Mg₄HfSnSi₂N₈ (P1) / PBEsol / volume 12.2 Å³ per atom